| crystal | case | theory | remark | result |
|---|---|---|---|---|
| O-covered Ir(111) (0.25 ML, fcc sites, 2×2) | surface O atom (bonded to 2 Ir, and to C of the adsorbate; 0.4 Å above the adsorbate-free surface's top heavy atom) beside intact adsorbed CpH, coverage 0.98 × 10¹⁴ cm⁻² | PBEsol ΔSCF on r²SCAN+rVV10 geometries | its lab check passed, but had no case like this; a bond of the surface opens | O 1s core-level binding energy relative to EF (calibrated against one experimental peak) 530.70 eV |
| fluorinated (111)-oriented bixbyite In2O3 surface with 3.4 μ-F per nm² | surface O atom (bonded to H and 3 In; 0.7 Å below the adsorbate-free surface's top heavy atom) beside reacted HCl (split into Cl (on In) and H (on O)), coverage 0.56 × 10¹⁴ cm⁻² | PBEsol ΔSCF on r²SCAN+rVV10 geometries | its lab check passed, but had no case like this; other products may be lower | O 1s BE (vs. E_vac of the adsorbate-free surface, one-point calibration to experiment) 538.13 eV; O 1s BE shift from the substrate signal 2.55 eV |
| (111) surface of TiN with a full NH overlayer where the next nitrogen layer would lie | O atom (bonded to 2 O, and to Ti of the surface) of intact adsorbed O3, coverage 1.08 × 10¹⁴ cm⁻² | RPBE ΔSCF on r²SCAN+rVV10 geometries | its lab check passed, but had no case like this; an idealized termination; at best metastable, as a reacted form is lower; a bond of the surface opens | O 1s core-level binding energy relative to EF (calibrated against one experimental peak) 533.96 eV |
| aminated (001)-oriented monoclinic HfO2 with surface densities of 3.8 nm⁻² for bridging NH2 and 3.8 nm⁻² for bridging OH | surface O atom (bonded to N and 2 Hf; accepting an H bond from O; 0.6 Å below the adsorbate-free surface's top heavy atom) beside reacted ClF3 (split into ClF (with no bond to the surface) and 2 × F (on Hf)), coverage 0.95 × 10¹⁴ cm⁻² | HSE06 ΔSCF on r²SCAN+rVV10 geometries | its lab check passed, but had no case like this; the surface is metastable, as it has a lower form; other products may be lower | O 1s BE (vs. E_vac of the adsorbate-free surface, one-point calibration to experiment) 537.34 eV; O 1s BE shift from the substrate signal 2.64 eV |
| Ge(100)-(2×1):H with H–Ge–Ge–H dimers | O atom (in O2; bonded to O, and to Ge of the surface; one of 2 alike) of reacted O2 (inserted into a surface Ge-Ge bond), coverage 0.78 × 10¹⁴ cm⁻² | PBEsol ΔSCF on r²SCAN+rVV10 geometries | other products may be lower; less sure, as electrons probably drifted into a level that the hole pulls down | O 1s BE (vs. E_vac of the adsorbate-free surface, one-point calibration to experiment) 535.95 eV |
| (010)-oriented β-Ga2O3 with a hydroxylated surface (terminal OH: 5.8 × 10¹⁴ cm⁻², bridging OH: 5.8 × 10¹⁴ cm⁻²) | surface O atom (bonded to 2 Ga, and to Zr of the adsorbate; 1.6 Å below the adsorbate-free surface's top heavy atom) beside the adsorbed product of the step O-H* + Zr(NMe2)4 → O-Zr(NMe2)3* + HNMe2, coverage 0.73 × 10¹⁴ cm⁻² | PBEsol ΔSCF on r²SCAN+rVV10 geometries | its lab check passed, but had no case like this; the product may have lower forms | O 1s BE (vs. E_vac of the adsorbate-free surface, one-point calibration to experiment) 535.07 eV; O 1s BE shift from the substrate signal -0.70 eV |
| hydroxylated w-ZnO(0001) with a bridging OH coverage of 5.6 nm⁻² | surface O atom (bonded to Zn, and to Hf of the adsorbate; accepting an H bond from O; 0.6 Å above the adsorbate-free surface's top heavy atom) beside intact adsorbed HfCl4, coverage 0.92 × 10¹⁴ cm⁻² | r²SCAN ΔSCF on r²SCAN+rVV10 geometries | its lab check passed, but had no case like this; the slab has an unscreened polarization field; the slab's own field lowers the top's lines by roughly 0.2 eV against the substrate's; a bond of the surface opens | O 1s BE (vs. E_vac of the adsorbate-free surface, one-point calibration to experiment) 533.37 eV; O 1s BE shift from the substrate signal 0.09 eV; O 1s core-level shift excluding final-state screening, relative to the same line of the substrate -0.17 eV |
| (0001)-oriented α-Al2O3 with its surface hydroxylated to 15.3 bridging OH per nm² | O atom (in a molecule with no bond to the surface; bonded to P; accepting 2 H bonds from O) of intact adsorbed BuPO3H2, coverage 0.73 × 10¹⁴ cm⁻² | PBEsol ΔSCF on r²SCAN+rVV10 geometries | its lab check passed, but had no case like this | O 1s BE (vs. E_vac of the adsorbate-free surface, one-point calibration to experiment) 535.30 eV; O 1s BE shift from the substrate signal 0.96 eV |
| bare Al(111) slab | O atom (bonded to H and C, and to Al of the surface) of intact adsorbed iPrOH, coverage 0.91 × 10¹⁴ cm⁻² | RPBE ΔSCF on r²SCAN+rVV10 geometries | its lab check passed, but had no case like this | O 1s core-level binding energy relative to EF (calibrated against one experimental peak) 533.97 eV |
| hydroxylated monoclinic ZrO2(001) surface (7.5 bridging OH/nm²) | surface O atom (bonded to 2 Zr, and to Hf of the adsorbate; 0.3 Å below the adsorbate-free surface's top heavy atom) beside the adsorbed product of the step O-Hf(NEtMe)3* + H2O → O-Hf(NEtMe)2(OH)* + HNEtMe (earlier: Hf(NEtMe)4 binds at O-H and loses NEtMe as HNEtMe), coverage 0.93 × 10¹⁴ cm⁻² | HSE06 ΔSCF on r²SCAN+rVV10 geometries | its lab check passed, but had no case like this; the product may have lower forms | O 1s BE (vs. E_vac of the adsorbate-free surface, one-point calibration to experiment) 535.10 eV; O 1s BE shift from the substrate signal 0.05 eV |
| a-InGaZnO4 functionalized with OH at 6.9 groups/nm² | surface O atom (bonded to Ga, and to Ti of the adsorbate; 0.4 Å below the adsorbate-free surface's top heavy atom) beside the adsorbed product of the step O-TiCl3* + H2O → O-TiCl2(OH)* + HCl (earlier: TiCl4 binds at O-H and loses Cl as HCl), coverage 0.86 × 10¹⁴ cm⁻² | r²SCAN ΔSCF on r²SCAN+rVV10 geometries | its lab check passed, but had no case like this; one small patch, and a learned potential made the glass; the surface is metastable, as it has a lower form; the product may have lower forms | O 1s BE (vs. E_vac of the adsorbate-free surface, one-point calibration to experiment) 535.74 eV; O 1s BE shift from the substrate signal 1.19 eV; O 1s core-level shift excluding final-state screening, relative to the same line of the substrate 0.93 eV; core-hole screening contribution to the O 1s BE shift relative to the substrate signal 0.26 eV |
| bare CoSi2(111) slab whose topmost trilayer is Si–Co–Si | O atom (in Cl2MoO; bonded to Mo, and to Si and Co of the surface) of reacted MoOCl4 (split into Cl2MoO (on Co and Si), Cl (on Si) and Cl (on Co and Si)), coverage 0.91 × 10¹⁴ cm⁻² | PBEsol ΔSCF on r²SCAN+rVV10 geometries | its lab check passed, but had no case like this; other products may be lower | O 1s core-level binding energy relative to EF (calibrated against one experimental peak) 530.75 eV |
| hydroxylated rutile SnO2(110), with 4.7 terminal OH and 4.7 bridging OH per nm² | surface O atom (bonded to 2 Sn, and to Ga of the adsorbate; 0.7 Å below the adsorbate-free surface's top heavy atom; one of 2 alike) beside the adsorbed product of the step O-H* + O-GaMe2* → (O)2GaMe* + CH4 (earlier: GaMe3 binds at O-H and loses Me as CH4), coverage 0.78 per nm² | PBEsol ΔSCF on r²SCAN+rVV10 geometries | its lab check passed, but had no case like this; the product may have lower forms | O 1s BE (vs. E_vac of the adsorbate-free surface, one-point calibration to experiment) 535.44 eV; O 1s BE shift from the substrate signal -0.50 eV |
| amorphous ZrO2 between Pt(111) electrodes | O atom (bonded to 4 Zr at 2.07 to 2.43 Å; 3.7 Å into the amorphous ZrO2 from the electrode's outer plane) in a stack | LAK ΔSCF on r²SCAN geometries | atoms' shifts narrowly missed their lab check; one small model of the interface; the oxide's binding energies are probably too high | O 1s BE (vs. EF, calibrated to one measured line) 530.02 eV |
| bare β-Si3N4(0001) | O atom (bonded to C; O-C 1.16 Å) of intact adsorbed dicobalt hexacarbonyl tert-butylacetylene, coverage 0.67 per nm² | PBEsol ΔSCF on r²SCAN+rVV10 geometries | its lab check passed, but had no case like this; the surface is metastable, as it has a lower form; partly dissociated, with a bond stretched by over 18%; at best metastable, as a reacted form is lower; a bond of the surface opens | O 1s BE (vs. E_vac of the adsorbate-free surface, one-point calibration to experiment) 537.68 eV |
| α-cristobalite SiO2(101) with 4.9 Q³ silanols/nm² | O atom (in C3H9O2Si; bonded to C and Si; accepting an H bond from O; one of 2 alike) of the adsorbed product of the step O-H* + SiMe(OMe)3 → O-SiMe(OMe)2* + MeOH, coverage 0.61 × 10¹⁴ cm⁻² | r²SCAN ΔSCF on r²SCAN+rVV10 geometries | its lab check passed, but had no case like this; the product may have lower forms | O 1s BE (vs. E_vac of the adsorbate-free surface, one-point calibration to experiment) 538.45 eV; O 1s BE shift from the substrate signal 0.48 eV; O 1s core-level shift excluding final-state screening, relative to the same line of the substrate 0.40 eV; core-hole screening contribution to the O 1s BE shift relative to the substrate signal 0.08 eV |